{"formula": "barium iron oxide Ba₂Fe₃O₇", "sg": "R3m", "xc": "DFT (r2SCAN)", "largest atomic moment [μB]": 3.48, "magnetisation [T]": 0.00, "lead of parallel spins over the best other order [meV per magnetic atom]": -461}
{"formula": "chromium titanium oxide CrTi₂O₆", "sg": "P4₂/mnm", "xc": "hybrid DFT (HSE06)", "remark": "the magnetic order is undecided", "largest atomic moment [μB]": 1.70, "magnetisation [T]": 0.26, "lead of parallel spins over the best other order [meV per magnetic atom]": 1}
{"formula": "protactinium vanadium nitride PaVN₃", "sg": "Pnma", "xc": "DFT (r2SCAN)", "largest atomic moment [μB]": 0.47, "magnetisation [T]": 0.00, "size of the spin polarisation at Fermi level [%]": 0.00, "lead of parallel spins over the best other order [meV per magnetic atom]": -8.5}
{"formula": "sodium silver iron sulfide NaAgFe₂S₄", "sg": "I4̄", "xc": "DFT (r2SCAN)", "largest atomic moment [μB]": 3.40, "magnetisation [T]": 0.00, "lead of parallel spins over the best other order [meV per magnetic atom]": -502}
{"formula": "tantalum cobalt arsenide TaCo₂As₃", "sg": "Pmn2₁", "xc": "r2SCAN+rVV10", "remark": "the magnetic order is undecided", "largest atomic moment [μB]": 0.41, "magnetisation [T]": 0.05, "size of the spin polarisation at Fermi level [%]": 25, "lead of parallel spins over the best other order [meV per magnetic atom]": 0.0}
{"formula": "MnGeO₄", "sg": "P2/c", "xc": "DFT (r2SCAN)", "largest atomic moment [μB]": 2.45, "magnetisation [T]": 0.00, "lead of parallel spins over the best other order [meV per magnetic atom]": -6}
{"formula": "magnesium manganese tin oxide Mg₂MnSnO₆", "sg": "R3̄", "xc": "r2SCAN+U+rVV10", "largest atomic moment [μB]": 2.64, "magnetisation [T]": 0.00, "lead of parallel spins over the best other order [meV per magnetic atom]": -1}
{"formula": "CuCoO(AsO₄)", "sg": "Pnnm", "xc": "r2SCAN+U+rVV10", "largest atomic moment [μB]": 2.34, "magnetisation [T]": 0.00, "lead of parallel spins over the best other order [meV per magnetic atom]": -54}
{"formula": "Mg4Sc3Ti5S16", "sg": "R-3m", "xc": "DFT (r2SCAN)", "remark": "the magnetic order is undecided", "largest atomic moment [μB]": 0.85, "magnetisation [T]": 0.10, "size of the spin polarisation at Fermi level [%]": 100, "lead of parallel spins over the best other order [meV per magnetic atom]": 0.0}
{"formula": "vanadium(IV) oxide(M1)", "sg": "P2₁/c", "xc": "r2SCAN+U", "largest atomic moment [μB]": 0.82, "magnetisation [T]": 0.39, "lead of parallel spins over the best other order [meV per magnetic atom]": 17}
{"formula": "Cu₁₅O₁₂(AsO₄)₂", "sg": "P1̄", "xc": "DFT (r2SCAN)", "largest atomic moment [μB]": 0.66, "magnetisation [T]": 0.00, "lead of parallel spins over the best other order [meV per magnetic atom]": -43.3}
{"formula": "lanthanum manganese rhodium oxide LaMnRhO₄", "sg": "P1̄", "xc": "r2SCAN+U", "remark": "the magnetic order is undecided", "largest atomic moment [μB]": 4.14, "magnetisation [T]": 0.55, "size of the spin polarisation at Fermi level [%]": 72, "lead of parallel spins over the best other order [meV per magnetic atom]": -1}